DFT results

DFT-PBEsol predicts that the (10-10) surface of NaBaP (P-62m) (13.6 Å film) has a mean NN distance of 3.011 Å, a slab thickness d between the centres of the outermost atoms of 12.43 Å and a minimum nearest-neighbour distance of 2.846 Å.
DFT-PBE predicts that the (110) surface of Au1 Pd1 (Pm-3m) (film thickness 9.1 Å) has a mean NN distance of 2.775 Å, a slab thickness d between the centres of the outermost atoms of 6.858 Å and a minimum nearest-neighbour distance of 2.766 Å.
PBE+D3(BJ) gives an isolated sheet of Hf1 Se1 Te1 (P-3m1) (2 ML) a mean NN distance of 2.736 Å, a vertical distance between the top and bottom atoms of 9.691 Å and an average layer-to-layer distance of 6.188 Å.
DFT-r2SCAN gives the (11-20) surface of Pt1 Ru1 (P-6m2) (film thickness 6.8 Å) a mean NN distance of 2.585 Å, a slab thickness d between the centres of the outermost atoms of 5.386 Å and a minimum nearest-neighbour distance of 2.514 Å.
DFT-PBEsol gives the (010) surface of C3 Ta2 V1 (Immm) (film thickness 6.5 Å) a mean NN distance of 2.099 Å, a slab thickness d between the centres of the outermost atoms of 4.499 Å and a minimum nearest-neighbour distance of 1.973 Å.
PBE+D3(BJ) predicts that an isolated sheet of As1 Br1 V1 (P3m1) (number of layers: 1) has a mean NN distance of 2.511 Å, a vertical distance between the top and bottom atoms of 3.199 Å and a unit-cell parameter a of 3.406 Å.
DFT-PBE gives the (11-20) surface of Ca1 F1 I1 (P6_3/mmc) (film thickness 8.3 Å) a mean NN distance of 2.469 Å, a slab thickness d between the centres of the outermost atoms of 6.178 Å and a minimum nearest-neighbour distance of 2.142 Å.
DFT-PBEsol gives the (110) surface of Ge1 La1 Pt1 (I4_1md) (film thickness 6.0 Å) a mean NN distance of 2.612 Å, a slab thickness d between the centres of the outermost atoms of 4.458 Å and a minimum nearest-neighbour distance of 2.427 Å.
DFT-PBEsol predicts that the (11-20) surface of As1 Ga1 In1 Sb1 (P3m1) (film thickness 8.6 Å) has a mean NN distance of 2.537 Å, a slab thickness d between the centres of the outermost atoms of 7.036 Å and a minimum nearest-neighbour distance of 2.420 Å.
DFT-PBE predicts that the (110) surface of rocksalt PbSe (Fm-3m) (film thickness 6.5 Å) has a mean NN distance of 3.027 Å, a slab thickness d between the centres of the outermost atoms of 4.211 Å and a minimum nearest-neighbour distance of 3.009 Å.
DFT-PBE predicts that the (100) surface of Al3 As1 Ga2 Sb4 (Imm2) (film thickness 6.5 Å) has a mean NN distance of 2.630 Å, a slab thickness d between the centres of the outermost atoms of 4.946 Å and a minimum nearest-neighbour distance of 2.473 Å.
DFT-PBEsol predicts that the (11-20) surface of C1 Ge1 Si4 (P3m1) (film thickness 3.6 Å) has a mean NN distance of 2.055 Å, a slab thickness d between the centres of the outermost atoms of 2.621 Å and a minimum nearest-neighbour distance of 1.815 Å.
DFT-PBEsol gives the (11-20) surface of Mo1 N2 Zr1 (P-6m2) (film thickness 7.4 Å) a mean NN distance of 2.093 Å, a slab thickness d between the centres of the outermost atoms of 6.085 Å and a minimum nearest-neighbour distance of 2.011 Å.
PBE+D3(BJ) gives an isolated sheet of Cu1 Se1 (Pmmn) (4 ML) a mean NN distance of 2.411 Å, a vertical distance between the top and bottom atoms of 22.77 Å and an average layer-to-layer distance of 6.350 Å.
DFT-PBEsol gives the (10-10) surface of N3 Nb1 Ta2 (P-62m) (film thickness 9.0 Å) a mean NN distance of 2.031 Å, a slab thickness d between the centres of the outermost atoms of 8.066 Å and a minimum nearest-neighbour distance of 1.959 Å.
DFT-PBEsol predicts that the (110) surface of Al2 N3 Y1 (Cmc2_1) (film thickness 5.0 Å) has a mean NN distance of 1.899 Å, a slab thickness d between the centres of the outermost atoms of 3.826 Å and a minimum nearest-neighbour distance of 1.832 Å.